Q: What does r2SCAN+rVV10 give for the (110) surface of BaPb3S4 (Pm-3m)?
A: The E_surf is 0.47 J/m^2.

Q: What does DFT (r2SCAN) give for ZnMo₂O₄ (C2/c)?
A: The weighted surface energy of the Wulff shape is 1.20 J/m^2, the area fraction of the dominant facet family in the Wulff shape is 38 %, the flatness of the minimum-surface-energy crystal shape is 1.34, the elongation ratio of the Wulff shape is 1.19, the sphericity (Wulff construction) is 0.88 and the energy of formation of a 5 nm nanocrystal is -1.582 eV per atom.

Task: estimate the hybrid DFT (HSE06) result for rhombohedral LaFeO₃.
Answer: magnetic moment 0.00 μ_B/atom
Experimentally, LaFeO3 (orthorhombic perovskite, Pnma) has a saturation moment per atom of 0.0088 μB (single crystal, in a saturating field, weak ferromagnetic moment of canted antiferromagnet).

Q: What does DFT (r2SCAN) give for AgAlSeS (Pna2₁)?
A: The electronic contribution to the dielectric constant from r2SCAN is 5.64.

Task: estimate the r2SCAN+rVV10 result for Zn3BeS4 (I-42m).
Answer: D_calc 3.85 g/cm^3, energy relative to the most stable decomposition products 10 meV atom⁻¹ and crystal binding energy relative to isolated atoms 3.68 eV per atom

Task: estimate the r2SCAN+rVV10 result for Pr₆OsBr₁₀ (P-1).
Answer: formation energy per atom -1.80 eV per atom

Task: estimate the DFT (r2SCAN) result for the (0001) surface of Tl2MgRh3O8 (P63/mmc).
Answer: E_surf 0.17 J/m^2

Q: What does hybrid DFT (HSE06) give for MgAl₂Te₄ (Aem2)?
A: The calculated direct band gap is 2.41 eV and the calculated band gap with SOC is 2.18 eV.